## pair of neutral Ta and Re atoms in vacuum, energy: CM frame, scattering: classical, potential: repulsive part, state: lowest found
scalar-relativistic r²SCAN results
remark: not checked against measurements
momentum-transfer cross section at 100 eV: 4.92 Å²
momentum-transfer cross section at 300 eV: 3.43 Å²
momentum-transfer cross section at 1000 eV: 2.11 Å²
momentum-transfer cross section at 3000 eV: 1.26 Å²